First-principles data

amorphous InGaZnO4 cooled from the melt at 3 K/ps, O atom (bonded to 1 In, 1 Ga and 1 Zn; 2.97 Å from the defect) at an O vacancy (charge +2; the missing O was bonded to 2 In, 1 Ga and 1 Zn; nearest metals In at 2.3 Å, Zn at 2.4 Å, In at 2.4 Å, Ga at 2.7 Å and Zn at 3.2 Å)
functional: r2SCAN
remark: not checked against measurements; a learned potential made the glass; without the cell's charged background, about 0.2 eV higher per unit of positive charge; with the core hole its sign may differ
initial-state O 1s binding-energy shift (relative to its element's mean in the defect-free film): 0.16 eV
initial-state O 1s binding-energy shift (relative to the same atom without the defect): 0.38 eV